PdNi7 (P-6m2)
functional: r2SCAN+SOC
palladium orbital moment m_orb for S ∥ c: 0.027 μB
orbital moment μ_L of Pd for spins parallel to the a axis: 0.028 μB

La2Mn2C2N (C2/m)
functional: r2SCAN+SOC
Mn orbital moment for magnetization along [0.46 0 1]: -0.006 μB
Mn orbital moment for magnetization along [1 0 −0.60]: -0.001 μB
C orbital moment for magnetization along [1 0 −0.60]: -0.003 μB

ZnPt6Mo (P4/mmm)
functional: r2SCAN+SOC
molybdenum orbital moment m_orb for S ∥ c: 0.031 μB
orbital moment μ_L of Mo for spins parallel to the a axis: 0.022 μB

Co7Mn2Y3 (R-3m)
functional: r2SCAN+SOC
manganese orbital moment m_orb for S ∥ c: 0.003 μB
orbital moment μ_L of Mn for spins parallel to the a axis: 0.015 μB

IrCo3 (Pnma)
functional: r2SCAN+SOC
Ir orbital magnetic moment (spin quantization axis along b): 0.036 μB
iridium orbital moment m_orb for S ∥ c: 0.089 μB

CrMn2Tl2S6 (C2/m)
functional: r2SCAN+SOC
Tl orbital moment for magnetization along [1 0 0.54]: -0.022 μB
Mn orbital moment for magnetization along [1 0 0.54]: 0.002 μB
Cr orbital moment for magnetization along [1 0 0.54]: -0.020 μB
Tl orbital magnetic moment (spin quantization axis along b): -0.019 μB
Mn orbital magnetic moment (spin quantization axis along b): 0.002 μB
Cr orbital magnetic moment (spin quantization axis along b): -0.023 μB

FeRaN3 (Cmcm)
functional: r2SCAN+SOC
Fe orbital magnetic moment (spin quantization axis along b): 0.027 μB
iron orbital moment m_orb for S ∥ c: 0.023 μB

CrMn4Se8 (R-3m)
functional: r2SCAN+SOC
orbital moment μ_L of Cr for spins parallel to the a axis: -0.004 μB

MnNbGe (I4/mmm)
functional: r2SCAN+SOC
manganese orbital moment m_orb for S ∥ c: 0.013 μB
orbital moment μ_L of Mn for spins parallel to the a axis: 0.025 μB

Mn2PbBr6 (C2/m)
functional: r2SCAN+SOC
Mn orbital magnetic moment (spin quantization axis along b): 0.013 μB
Mn orbital moment for magnetization along [−0.02 0 1]: 0.014 μB

LaCo3Ni2 (P6/mmm)
functional: r2SCAN+SOC
lanthanum orbital moment m_orb for S ∥ c: -0.008 μB
orbital moment μ_L of La for spins parallel to the a axis: -0.017 μB

PtNi2 (C2/m)
functional: r2SCAN+SOC
Pt orbital moment for magnetization along [1 0 −0.60]: 0.104 μB
Pt orbital moment for magnetization along [0.39 0 1]: 0.117 μB

MgCrAu6 (P4/mmm)
functional: r2SCAN+SOC
orbital moment μ_L of Cr for spins parallel to the a axis: -0.026 μB

MoFeAl (I4mm)
functional: r2SCAN+SOC
iron orbital moment m_orb for S ∥ c: 0.044 μB
orbital magnetic moment of iron with spins along [1 −1 0]: 0.047 μB

Ca2TiPd3As4 (P-4m2)
functional: r2SCAN+SOC
orbital moment μ_L of Ti for spins parallel to the a axis: -0.009 μB

RhPd14Ag (Amm2)
functional: r2SCAN+SOC
Rh orbital magnetic moment (spin quantization axis along b): 0.120 μB
rhodium orbital moment m_orb for S ∥ c: 0.139 μB

PtCs2O2 (I4/mmm)
functional: r2SCAN+SOC
oxygen orbital moment m_orb for S ∥ c: -0.026 μB
Pt orbital magnetic moment (spin quantization axis along b): 0.248 μB

CaCo3P2 (C2/m)
functional: r2SCAN+SOC
Ca orbital moment for magnetization along [−0.77 0 1]: -0.002 μB
Ca orbital moment for magnetization along [0.39 0 1]: -0.002 μB

Pt4PdNi (P4/mmm)
functional: r2SCAN+SOC
nickel orbital moment m_orb for S ∥ c: 0.035 μB
palladium orbital moment m_orb for S ∥ c: 0.012 μB
orbital magnetic moment of nickel with spins along [110]: 0.007 μB
orbital magnetic moment of palladium with spins along [110]: -0.010 μB

RhNi2Zr (P4/mmm)
functional: r2SCAN+SOC
orbital moment μ_L of Rh for spins parallel to the a axis: 0.013 μB

Pt6Pd2Rh (C2/m)
functional: r2SCAN+SOC
Rh orbital moment for magnetization along [0.36 0 1]: 0.090 μB
Pd orbital moment for magnetization along [0.36 0 1]: 0.027 μB
Rh orbital moment for magnetization along [1 0 −0.11]: 0.040 μB
Pd orbital moment for magnetization along [1 0 −0.11]: 0.004 μB

BaFe2Al3 (Cmcm)
functional: r2SCAN+SOC
orbital moment μ_L of Fe for spins parallel to the a axis: 0.060 μB
Fe orbital magnetic moment (spin quantization axis along b): 0.064 μB

Fe6ZnGe6 (P6/mmm)
functional: r2SCAN+SOC
iron orbital moment m_orb for S ∥ c: 0.054 μB
orbital moment μ_L of Fe for spins parallel to the a axis: 0.055 μB

Rh2Ni5Fe4 (P-1)
functional: r2SCAN+SOC
Rh orbital moment for magnetization along [−0.53 1 −0.48]: 0.052 μB
Rh orbital moment for magnetization along [1 0.53 0.08]: 0.046 μB

Zn2FeZr6 (P-62m)
functional: r2SCAN+SOC
iron orbital moment m_orb for S ∥ c: 0.031 μB
orbital moment μ_L of Fe for spins parallel to the a axis: 0.027 μB

Pd6CrSc (P4/mmm)
functional: r2SCAN+SOC
chromium orbital moment m_orb for S ∥ c: 0.003 μB
orbital moment μ_L of Cr for spins parallel to the a axis: -0.003 μB

Ti3RuTe6 (R-3)
functional: r2SCAN+SOC
ruthenium orbital moment m_orb for S ∥ c: 0.009 μB
tellurium orbital moment m_orb for S ∥ c: 0.007 μB
orbital moment μ_L of Ru for spins parallel to the a axis: 0.005 μB
orbital moment μ_L of Te for spins parallel to the a axis: 0.006 μB

Cr2Ru2N (R-3m)
functional: r2SCAN+SOC
Cr orbital moment for magnetization along [0.50 1 −0.03]: 0.001 μB
Ru orbital moment for magnetization along [0.50 1 −0.03]: 0.010 μB
orbital magnetic moment of chromium with spins along [241]: -0.008 μB
orbital magnetic moment of ruthenium with spins along [241]: 0.017 μB

MnAgZn4 (P4/mmm)
functional: r2SCAN+SOC
manganese orbital moment m_orb for S ∥ c: 0.007 μB
orbital moment μ_L of Mn for spins parallel to the a axis: 0.008 μB

Cu2Pt2Ni3 (C2/m)
functional: r2SCAN+SOC
Pt orbital moment for magnetization along [1 0 −0.82]: 0.077 μB
Cu orbital moment for magnetization along [1 0 −0.82]: -0.002 μB

manganese selenogallate (MnGa2Se4) (P-42m)
functional: r2SCAN+SOC
manganese orbital moment m_orb for S ∥ c: 0.009 μB
orbital moment μ_L of Mn for spins parallel to the a axis: 0.015 μB

HfCr3Ge2 (P63/mmc)
functional: r2SCAN+SOC
hafnium orbital moment m_orb for S ∥ c: -0.024 μB
germanium orbital moment m_orb for S ∥ c: -0.002 μB
orbital moment μ_L of Hf for spins parallel to the a axis: -0.021 μB
orbital moment μ_L of Ge for spins parallel to the a axis: -0.001 μB